DFT results

LAK on r2SCAN geometries predicts that an O atom (bonded to 2 In and 1 Ga; 3.53 Å from the defect) at interstitial H (charge -1; as a hydroxyl; nearest metals Ga at 2.6 Å, Zn at 2.6 Å, Zn at 2.8 Å, In at 2.9 Å and In at 3.1 Å) in amorphous InGaZnO4 (remark: such values missed their lab check; a learned potential made the glass; metals trap two of the electrons, and in HSE06 such forms are almost never as stable as charge +1) has a NQCC C_Q for ¹⁷O of 5.14 MHz. r2SCAN+rVV10 gives a surface Ru atom (bonded to 9 Ru, and to Br and Hf of the adsorbate; 1.2 Å below the adsorbate-free surface's top heavy atom; one of 2 alike) beside intact adsorbed HfBr4 on Ru(0001)-(2×2) with 0.25 ML of O in hcp sites (coverage 0.99 per nm²) (remark: partly dissociated, with a bond stretched by over 18%; a bond of the surface opens) a shortest Ru-Ru bond distance of 2.58 Å, a d_max(Ru–Ru) of 2.85 Å, a Ru–Br bond length to the adsorbate of 2.68 Å and a Ru–Hf bond length to the adsorbate of 3.11 Å. rev-vdW-DF2 predicts that BH2N(CH3)2(a) → BHN(CH3)2(a) + H(a) on the Mo(110) facet (remark: this method missed its lab check) has an activation energy from the adsorbed reactant of 0.50 eV and a transition-state level on the energy profile, with the gas-phase reactant as zero of -2.00 eV. BEEF-vdW on rescaled rev-vdW-DF2 geometries gives the Br_Mo defect 0.6 Å beneath the Si-terminated (110) surface of Mo3Si (Br relaxes off the site) (remark: the same calculation in rev-vdW-DF2 missed its lab check on pure metals; metastable, as the impurity lies lower away from the site) a reaction energy for substituting Br for Mo, consuming HBr(g) and yielding ½ H2(g) and Mo(s) of 1.26 eV and a segregation energy E_seg with respect to the same type of site at a depth of 4.1 Å (negative if this site is favoured) of -3.69 eV. r2SCAN gives a substitutional carbon impurity at the aluminum site complexed with a substitutional fluorine impurity at the oxygen site (C_Al–F_O) in α-aluminium oxide (charge +2, C1 symmetry, atom: the defect's C, with 3 O as neighbours) an Einstein frequency along the stiffest axis (all other atoms fixed) of 1242 1/cm, an Einstein wavenumber along the intermediate principal axis (all other atoms fixed) of 1220 1/cm and a lowest principal Einstein frequency of the atom with the rest of the lattice held fixed of 729 1/cm. r2SCAN on r2SCAN+rVV10 geometries gives a surface Si atom (bonded to 3 Si, and to Cl of the adsorbate; 1.8 Å below the adsorbate-free surface's top heavy atom) beside reacted Cl2 (split into Cl (on Si) and Cl (with no bond to the surface)) on (2×1)-reconstructed Si(100) surface with one Si–NH2 and one Si–H per dimer, all Si–NH2 on the same side of the row (coverage 0.85 per nm²) (remark: other products may be lower) a Si Bader charge (ground state) of 0.39 e and a final-state Bader charge of Si, including the core-hole charge of -0.59 e. HSE06-D3(BJ)//r2SCAN+rVV10 gives the reaction O-H* + SiH2(NHtBu)2 → O-SiH(NHtBu)2* + H2 (first ligand exchange) on SiO2(101) (α-cristobalite, 4.9 single silanols/nm²) (1.63 nm² cell) (remark: not checked against measurements) an energy of adsorption of the unreacted species (exothermic taken as negative) of -1.24 eV, a final-state energy with the by-product desorbed, referenced to the isolated reactants of -2.07 eV, an energy change on going from infinitely separated reactants to surface-bound products, before any desorb of -2.14 eV and a ΔE for desorption of the volatile product of 0.07 eV. ωB97M-V//ωB97X-D3(BJ) gives the gas-phase dissociative electron attachment e⁻ + NiF → Ni⁻ + F (remark: not checked against measurements) a 0 K thermochemical threshold energy of 3.43 eV.